DFT results

- rocksalt baria (space group Fm-3m): LC-ωPBE computed smallest direct gap 8.495 eV; vs experiment: smallest direct gap = 3.98 eV (NaCl type, single crystal, 2 K, direct gap at X point)
- ordered Hg0.2Zn0.8Te (space group I-4m2): Stillinger-Weber (force field) shear modulus (Hill average) 18.44 GPa, Young's modulus (Hill average) 49.19 GPa, elastic constant C11 77.30 GPa, elastic constant C12 32.18 GPa, elastic constant C13 38.78 GPa, elastic constant C33 68.77 GPa